Calculated properties

Pd8Au (space group I4/mmm), (100) surface, 12.4 Å film by EAM (force field) => surface energy 1.71 J m⁻²
FrK2H3 (space group P-3m1) by PBEsol => low-frequency dielectric constant 9.7